Computed values

| compound | symmetry | system | method | half the trace of the surface stress tensor (tensile positive) [N/m] |
|---|---|---|---|---|
| orthorhombic In7SrK2 | Cmcm | (100) facet, terminated by In7SrK2 over In7SrK2 | r²SCAN | 0.9 |
| monoclinic Sn5Te6 | C2/m | (001) facet, terminated by half a plane of Sn over 3 Te | r²SCAN+rVV10 | 0.5 |
| orthorhombic Mg3Y2La3 | Immm | (011) facet, terminated by half a plane of Mg over La and Y | r²SCAN | 0.6 |
| orthorhombic Al2NiTb | Cmcm | (100) facet, terminated by Al2NiTb over Al2NiTb | r²SCAN | 2.0 |
| cubic RuMn2Si | F-43m | (110) facet, terminated by RuMn2Si over RuMn2Si | r²SCAN | 1.5 |
| BaMgAu2Zn2 | P-3m1 | (0001) surface, ending in half a plane of Ba over AuZn | r²SCAN | 0.2 |
| orthorhombic Ga2Sc | Cmmm | (010) facet, terminated by Ga over Sc | r²SCAN | 2.5 |
| 4H-zinc sulfide | P63mc | (21-30) facet, terminated by ZnS over Zn2S2 | r²SCAN | 0.1 |
| monoclinic Nb2AgPS10 | C2/c | (110) facet, terminated by S over AgS3, P, Ag and S | r²SCAN+rVV10 | -0.1 |
| orthorhombic HfY3As4 | Cmmm | (110) facet, terminated by half a plane of Y over 2 As | r²SCAN | -0.1 |
| hexagonal AuCaAs | P63/mmc | (10-12) facet, terminated by AuAs over 2 Ca | r²SCAN | 0.4 |
| orthorhombic Rh5SrAs2 | Immm | (103) facet, terminated by As over 2 Rh | r²SCAN | 1.2 |
| orthorhombic Fe4ZrSi2 | Pnnm | (100) facet, terminated by half a plane of Zr over Fe | r²SCAN | 1.4 |
| monoclinic SnSiO3 | P2/c | (010) facet, terminated by Sn2O2 (out of Sn2O6) over 4 O (out of Sn2O6) and 2 Si | r²SCAN | -0.1 |
| CuIn | P6/mmm | (10-11) surface, ending in half a plane of Cu over In | r²SCAN | 1.0 |
| tetragonal CuHfGe2 | P4/nmm | (112) facet, terminated by Ge over Hf2Cu2Ge2 | r²SCAN | 2.2 |
| orthorhombic PtZrGe | Pnma | (210) facet, terminated by Ge over Zr | r²SCAN | 2.2 |
| ScPtAl | Pnma | (100) surface, ending in Sc over Al | r²SCAN | 1.1 |
| monoclinic CoP2 (cobalt diphosphide) | P21/c | (100) facet, terminated by P over Co | r²SCAN | -0.6 |
| orthorhombic Ni3B (trinickel boride) | Pnma | (100) facet, terminated by Ni over B | r²SCAN | 2.7 |
| tetragonal BiGaPt2Ti2 | I-42d | (001) facet, terminated by half a plane of Pt over Ti | r²SCAN | 1.9 |
| monoclinic Bi2O2Se (bismuth oxyselenide) | C2/c | (100) facet, terminated by Bi over O | r²SCAN+rVV10 | 0.5 |
| FePS | P21/c | (010) surface, ending in PS over 2 Fe | r²SCAN | 0.1 |
| monoclinic Ni2Y3La2 | C2/m | (010) facet, terminated by Ni2Y3La2 over Ni2Y3La2 | r²SCAN | 1.3 |
| orthorhombic FeBaSi4O10 | P21212 | (001) facet, terminated by Ba over 2 O | r²SCAN+U | -0.6 |
| monoclinic Cd3Te2Se | Cc | (010) facet, terminated by Cd2TeSe over Cd | r²SCAN+rVV10 | 0.2 |
| monoclinic ReSr2LiN4 | P21/m | (10-2) facet, terminated by SrN (out of Sr2N) over Sr (out of Sr2N) and N | r²SCAN | 0.1 |
| trigonal Zn2LaBaGe2 | P-3m1 | (10-11) facet, terminated by half a plane of La over Zn | r²SCAN | 0.5 |
| ZrSnBi | P4/nmm | (100) surface, ending in half a plane of ZrSnBi over ZrSnBi | r²SCAN+rVV10 | 1.2 |
| tetragonal BeCu2SiSe4 | I-42m | (001) facet, terminated by half a plane of Cu over 2 Se | r²SCAN | -0.5 |
| monoclinic Rh7Zr3Si4 | C2/m | (001) facet, terminated by half a plane of Zr over Rh | r²SCAN | 0.3 |
| hexagonal GaMgCe | P-62m | (10-10) facet, terminated by Ce over Ga | r²SCAN | 0.8 |